Calculated properties

We ran r²SCAN+rVV10 with HSE06 band edges on SrSiO3(10-1) (C2/c) deposited on CaO(100) (Fm-3m) and found that its valence band discontinuity ΔE_v (positive if higher in SrSiO3) is -1.92 eV and its conduction band discontinuity ΔE_c (positive if higher in SrSiO3) is -0.78 eV.